At the HSE06 ΔSCF level, a Si atom (bonded to 4 Si at 2.31 to 2.54 Å; 2.5 Å from the defect's centre; 1.6 Å into the Si from the interface) at interstitial H (charge -1; 0.6 Å into the amorphous SiO2 from the interface) in a stack of SiO2 on Si(111) (remark: atoms' shifts narrowly missed their lab check; one small model of the interface; the frozen core made Si's shifts 12% too large in test molecules) shows a core-level Si 2p binding-energy shift (relative to the mean line inside the Si without the defect) of -1.33 eV.